DFT results

We ran r2SCAN on TiWO4 [P21/c] and found that its volume per atom is 11 Å³ per atom.

We ran r2SCAN+rVV10 on HfSn2O6 [Pmn21] and found that its magnetization M is 0.0 μB per atom.

We ran r2SCAN on InTaO [#166] and found that its volume per atom is 19 Å³ per atom.

We ran r2SCAN+rVV10 on BeAl2As2Te [#156] and found that its B0 is 71 GPa.

We ran HSE06 on PbTcO3 [#74] and found that its volume per atom is 13 Å³ per atom.

We ran r2SCAN on wolframite-type ScTaO4 and found that its mass per unit volume is 6.89 g cm⁻³ and its cohesive energy is 7.37 eV/atom.

When ZrC2O5 [#2] is calculated with r2SCAN+rVV10, the enthalpy of formation is -2.1 eV/atom.

We ran r2SCAN on SrSnNbN3 [#33] and found that its enthalpy of formation is -0.8 eV/atom.

When FeBi [#191] is calculated with r2SCAN+rVV10, the max. atomic moment is 3.00 μ_B, the magnetization is 0.00 T, the absolute DOS spin polarization at EF is 0.00 % and the magnetic energy difference ΔE = E_other − EFM (lowest-energy other order) is -47 meV per magnetic atom.

When LiScO2 [I41/amd] is calculated with derived from r2SCAN and from AFQMC on cohesion (with the RPA's size correction), the AFQMC cohesive energy density is 0.595 eV/Å³.

When NaInS2 [#115] is calculated with HSE06, the calculated smallest direct gap is 2.65 eV, the calculated energy gap including spin-orbit interaction is 2.63 eV, the mass per unit volume is 3.14 g cm⁻³ and the ΔE vs. competing phases is 25 meV per atom. As measured, NaInS2 (R-3m) has a band gap of 2.3 eV.

We ran r2SCAN on HgTeS3 [#9] and found that its mass per unit volume is 4.95 g cm⁻³ and its cohesive energy is 2.33 eV/atom.

When VPd2Cu [#47] is calculated with r2SCAN, the mass per unit volume is 9.83 g cm⁻³, the ΔE vs. competing phases is 6 meV per atom, the cohesive energy is 4.42 eV/atom and the DOS at the Fermi level is 0.55 per eV per atom.

When ScNb3Fe8 [#164] is calculated with PBEsol+DMFT at 600 K with a fixed double counting, the magnetic-ion share of the DMFT DOS at the gap edge where that share is smaller (0 if gapless or if a wide band sets the gap) is 0.00 %.

We ran PBEsol on Mo3CrRh11Pt [Amm2] (remark: the magnetic order is undecided) and found that its max. atomic moment is 1.58 μ_B, its magnetization is 0.00 T, its absolute DOS spin polarization at EF is 0.00 % and its magnetic energy difference ΔE = E_other − EFM (lowest-energy other order) is -2 meV per magnetic atom.

When Zn2OTe [#115] is calculated with r2SCAN+rVV10, the magnetization M is 0.0 μB per atom.

We ran r2SCAN+U on CuMn2O4 [#2] and found that its mass per unit volume is 5.19 g cm⁻³ and its ΔE vs. competing phases is 55 meV per atom. As measured, CuMn2O4 (Fd-3m) has a density of 5270 kg/m³.

When MoMnCo2 [#225] is calculated with r2SCAN, the mass per unit volume is 8.81 g cm⁻³, the ΔE vs. competing phases is 47 meV per atom, the cohesive energy is 4.64 eV/atom and the DOS at the Fermi level is 0.30 per eV per atom.

We ran r2SCAN on Cr3GeC [#63] and found that its max. atomic moment is 1.99 μ_B, its magnetization is 0.00 T, its absolute DOS spin polarization at EF is 0.00 % and its magnetic energy difference ΔE = E_other − EFM (lowest-energy other order) is -115 meV per magnetic atom.

When hexagonal WSi2 [P6222] is calculated with r2SCAN, the magnetization M is 0.0 μB per atom.

We ran HSE06 on TiVO2 [#194] and found that its volume per atom is 10 Å³ per atom.

We ran r2SCAN on Zr3As [#139] and found that its max. atomic moment is 0.29 μ_B, its magnetization is 0.10 T, its absolute DOS spin polarization at EF is 28 % and its magnetic energy difference ΔE = E_other − EFM (lowest-energy other order) is 6.5 meV per magnetic atom.

We ran r2SCAN on Al3C2 [#12] and found that its enthalpy of formation is -0.1 eV/atom.

When Fe2ZnGa4 [I4/mmm] is calculated with r2SCAN, the current spin polarization along the optimal direction is 12 %, the maximum altermagnetic spin splitting is 0.75 eV, the average AM spin splitting is 0.215 eV and the altermagnetic (AM) stabilisation energy ΔE = min(E_non-AM) − min(EAM) is 37.4 meV per magnetic atom.

We ran HSE06 on Sr4Sb2O9 [P21/c] and found that its calculated energy band gap is 3.2 eV.

We ran r2SCAN on HfTc2O6 [#12] and found that its mass per unit volume is 7.68 g cm⁻³, its ΔE vs. competing phases is 45 meV per atom and its cohesive energy is 6.33 eV/atom.

When GeSeS [I212121] is calculated with r2SCAN+rVV10, the B0 is 25 GPa.

When SiSe2 [#122] is calculated with r2SCAN, the calculated energy band gap is 2.9 eV. Measurements on SiSe2 (phase not stated) find a band gap of 2.4 eV.

We ran r2SCAN+rVV10 on IrSbTe4 [#2] and found that its volume per atom is 29 Å³ per atom.

We ran r2SCAN on Nb3Mn5Al2 [#87] and found that its volume per atom is 15 Å³ per atom.

We ran r2SCAN on MnZn2As2 [#164] and found that its enthalpy of formation is -0.3 eV/atom.

We ran r2SCAN on hexagonal OsB and found that its shear modulus G is 233 GPa and its elastic modulus (E) is 579 GPa.